compound & space group & case & method & result & experiment \\
\hline
Fe2Co3Ga & P-3m1 & - & r2SCAN & crystallographic density Dx 8.70 g cm⁻³; energy above the lowest-energy combination of other phases -5 meV atom⁻¹; cohesive energy (E_coh) 4.63 eV per atom; electronic density of states at the Fermi level N(EF) 0.19 per eV per atom & - \\
TiIr3Al2 intermetallic & C2/m, no. 12 & - & r2SCAN & crystallographic density Dx 13.42 g cm⁻³; cohesive energy (E_coh) 6.58 eV per atom; electronic density of states at the Fermi level N(EF) 0.235 per eV per atom & - \\
copper mercury manganese oxide (CuHgMn2O6) & P-1, no. 2 & - & r²SCAN+U & crystallographic density Dx 7.25 g cm⁻³; energy above the lowest-energy combination of other phases 33 meV atom⁻¹ & - \\
silver copper tantalum sulfide (AgCu2TaS4) & P-42m, no. 111 & - & r2SCAN & crystallographic density Dx 4.93 g cm⁻³; energy above the lowest-energy combination of other phases -10 meV atom⁻¹; cohesive energy (E_coh) 4.49 eV per atom & - \\
dysprosium iron cobalt carbide (Dy2Fe15Co2C) & C2/m, no. 12 & - & r2SCAN & crystallographic density Dx 8.14 g cm⁻³; energy above the lowest-energy combination of other phases 99 meV atom⁻¹; electronic density of states at the Fermi level N(EF) 0.56 per eV per atom & - \\
Ba2GeSi3O10 & P2_1, no. 4 & - & r2SCAN & crystallographic density Dx 3.97 g cm⁻³; energy above the lowest-energy combination of other phases 17 meV atom⁻¹; cohesive energy (E_coh) 6.08 eV per atom & - \\
La11Cu4In9 & Cmmm & - & r²SCAN+rVV10 & crystallographic density Dx 7.14 g cm⁻³; energy above the lowest-energy combination of other phases 8 meV atom⁻¹; cohesive energy (E_coh) 4.15 eV per atom; electronic density of states at the Fermi level N(EF) 0.68 per eV per atom & - \\
Co19Si8B4 & C2, no. 5 & - & r2SCAN & crystallographic density Dx 7.51 g cm⁻³; energy above the lowest-energy combination of other phases -7 meV atom⁻¹; cohesive energy (E_coh) 5.23 eV per atom; electronic density of states at the Fermi level N(EF) 0.29 per eV per atom & - \\
Pd2AuHg intermetallic & Fm-3m, no. 225 & - & r2SCAN & crystallographic density Dx 15.01 g cm⁻³; energy above the lowest-energy combination of other phases -15 meV atom⁻¹; cohesive energy (E_coh) 3.21 eV per atom; electronic density of states at the Fermi level N(EF) 0.30 per eV per atom & - \\
PbCu2CdTe3Se & Cm, no. 8 & - & r²SCAN+rVV10 & crystallographic density Dx 6.48 g cm⁻³; energy above the lowest-energy combination of other phases 107 meV atom⁻¹; cohesive energy (E_coh) 3.09 eV per atom; electronic density of states at the Fermi level N(EF) 0.18 per eV per atom & - \\
NdTeF & P4/nmm, no. 129 & - & r2SCAN & crystallographic density Dx 7.17 g cm⁻³; energy above the lowest-energy combination of other phases 46 meV atom⁻¹ & - \\
SrBiO2I & Cmcm, no. 63 & - & r²SCAN+rVV10 & crystallographic density Dx 6.66 g cm⁻³; energy above the lowest-energy combination of other phases -102 meV atom⁻¹; cohesive energy (E_coh) 4.39 eV per atom & - \\
SrAu5Cd & I-4m2 & no spin & r2SCAN & crystallographic density Dx 13.63 g cm⁻³; cohesive energy (E_coh) 3.32 eV per atom; electronic density of states at the Fermi level N(EF) 0.326 per eV per atom & - \\
ilmenite-type ZnMnO3 & - & - & r2SCAN & crystallographic density Dx 5.75 g cm⁻³; energy above the lowest-energy combination of other phases 8 meV atom⁻¹; cohesive energy (E_coh) 4.53 eV per atom & - \\
zirconium platinum antimonide (Zr6PtSb2) & P-62m, no. 189 & - & r2SCAN & crystallographic density Dx 8.26 g cm⁻³; energy above the lowest-energy combination of other phases -46 meV atom⁻¹; cohesive energy (E_coh) 5.81 eV per atom; electronic density of states at the Fermi level N(EF) 0.65 per eV per atom & - \\
Cd(OH)Cl & P63mc & - & r²SCAN+D4 & crystallographic density Dx 4.61 g cm⁻³; energy above the lowest-energy combination of other phases -32 meV atom⁻¹ & - \\
In2Se2S & I4_1md, no. 109 & - & r²SCAN+rVV10 & crystallographic density Dx 4.23 g cm⁻³; energy above the lowest-energy combination of other phases 86 meV atom⁻¹; cohesive energy (E_coh) 3.38 eV per atom & - \\
Y2MgN & P63/mmc & - & r2SCAN & crystallographic density Dx 4.06 g cm⁻³; energy above the lowest-energy combination of other phases 120 meV atom⁻¹; cohesive energy (E_coh) 4.61 eV per atom; electronic density of states at the Fermi level N(EF) 0.47 per eV per atom & - \\
Mn3Cr(PO4)4 & Pm, no. 6 & - & r²SCAN+U & crystallographic density Dx 3.67 g cm⁻³; energy above the lowest-energy combination of other phases 23 meV atom⁻¹ & - \\
Mn2GeO4 & Fd-3m, no. 227 & - & r²SCAN+U & crystallographic density Dx 5.22 g cm⁻³; energy above the lowest-energy combination of other phases 6 meV atom⁻¹ & Mn2GeO4 (δ, Sr2PbO4 type, Pbam): density 5.69 g/cm³ (powder, X-ray density) \\
calcium tin antimonide (CaSn2Sb2) & Cmcm, no. 63 & - & r²SCAN+rVV10 & crystallographic density Dx 5.71 g cm⁻³; energy above the lowest-energy combination of other phases 75 meV atom⁻¹; cohesive energy (E_coh) 3.34 eV per atom; electronic density of states at the Fermi level N(EF) 0.20 per eV per atom & - \\
lanthanum bismuth oxide (La3BiO6) & P2_1/c, no. 14 & - & r2SCAN & crystallographic density Dx 5.71 g cm⁻³; energy above the lowest-energy combination of other phases 127 meV atom⁻¹; cohesive energy (E_coh) 6.10 eV per atom & - \\
sodium platinum carbide (Na2PtC2) & P-3m1, no. 164 & - & r²SCAN+rVV10 & crystallographic density Dx 4.97 g cm⁻³; cohesive energy (E_coh) 4.85 eV per atom & - \\
sodium gallium sulfide (Na3GaS3) & P2_1/c, no. 14 & - & r2SCAN & crystallographic density Dx 2.51 g cm⁻³; energy above the lowest-energy combination of other phases -1 meV atom⁻¹; cohesive energy (E_coh) 3.36 eV per atom & - \\